monoclinic Mg5CaSe6 (space group C2/m), at 8 GPa by PBEsol -> calculated E_g (direct) 2.791 eV
orthorhombic cesium nitrate (space group Pmmn), (100)-plane biaxial strain: +1% by r2SCAN -> first-shell N bond distance (max.) 1.257 Å, strain component in the direction normal to (100) -0.694 %
rhombohedral Sn2HfS3Se3 (space group R3) by MACE-MPA-0+D3(BJ) (machine-learned potential) -> lowest ω_opt(Γ) (< 0 if imaginary) 55.82 cm-1
monoclinic NaK2RbBr4 (space group P2/m), (001)-plane biaxial strain: -1.5% by r²SCAN+D3(BJ)-ATM -> volume per atom 33.9 Å³ per atom
PdPtSn2S8 (space group P-1) by mTASK -> electron band mass 0.70 m_0
orthorhombic Mo4NbSi (space group Amm2), uniaxially strained by +2% along [001], zero transverse strain by PBEsol -> density of states within about 0.2 eV of the Fermi energy 0.824 states/eV per atom, strain-induced change in total energy 6.500 meV atom⁻¹, uniaxial stress (tension positive) 6.719 GPa
monoclinic ordered KTe0.5Se1.5 (space group Cc) by PBEsol -> D_calc 3.682 g cm⁻³, average nearest-neighbor distance ⟨d_NN⟩ 2.775 Å, lattice constant a 7.859 Å, b 13.72 Å, c-axis lattice parameter 7.766 Å, lattice parameter β (conventional cell) 107.5 degrees
HfMoB2 (space group Amm2) by HSE06 -> calculated bandgap 0.00 eV
tetragonal AgV (space group P4/nmm), in the TiAg lattice by PBEsol -> net magnetization 0.46 Bohr magnetons per atom
A15 IrV3 by r2SCAN (remark: without LO-TO splitting) -> ω_max(Γ) 345 cm-1
monoclinic Au2SiSe3 (space group Cc) by AM05 -> formation energy -0.07 eV/atom
trigonal Co2BaF6 (space group P-31m), +0.8% [11-20] uniaxial strain by r2SCAN -> net magnetization 0.67 Bohr magnetons per atom
monoclinic Zn2HgBeMg2S6 (space group C2) by PBEsol -> B_0 70 GPa
tetragonal Zn2CuPd3 (space group P4/mmm) by PBEsol -> lowest ω_opt(Γ) (< 0 if imaginary) 102.7 cm-1
monoclinic ordered Al1.5Ga0.5Se3 (space group Cm) by r2SCAN -> mean interatomic distance between gallium and its 4 nearest neighbouring atoms 2.432 Å, mean interatomic distance between aluminum and its 4 nearest neighbouring atoms 2.412 Å
monoclinic ordered Ba0.375Sr0.625Si2 (space group Pm) by rev-vdW-DF2 (remark: doubtful: it includes the strain energy of another functional's geometry) -> formation energy -0.29 eV/atom
monoclinic ZnMgSb2O7 (space group C2) by r²SCAN-L -> volume per atom 13.7 Å³ per atom
trigonal InCdTlCl6 (space group P312) by HSE06 -> formation energy -1.24 eV/atom
hexagonal GaAu2Ti (space group P6_3/mmc) by SevenNet-l3i5 (machine-learned potential) -> elastic stiffness constant C44 13.14 GPa, Poisson's ratio (Voigt–Reuss–Hill average) 0.426, longitudinal sound velocity v_l (polycrystalline) 3.607 km/s, polycrystalline shear wave velocity 1.296 km/s, Debye temperature Θ_D from the average sound velocity 167.4 K
tetragonal LaSbAs2O8 (space group I-4) by PBEsol -> m_h* (harmonic average over directions) 1.016 m_0, highest phonon frequency at q = 0 for the cell used in the calculation 781.8 cm-1
hexagonal InTi4N2S (space group P-6m2) by r2SCAN -> density of states within about 0.2 eV of the Fermi energy 0.520 states/eV per atom
rhombohedral In4ZnCdO8 (space group R3m) by Hartree-Fock -> calculated bandgap 10.59 eV
orthorhombic TaLaN2O (space group Ima2) by PBEsol -> m_h* (harmonic average over directions) 1.527 m_0
tetragonal Al3Ni2Pt (space group P4/mmm) by LDA -> density of states within about 0.2 eV of the Fermi energy 0.379 states/eV per atom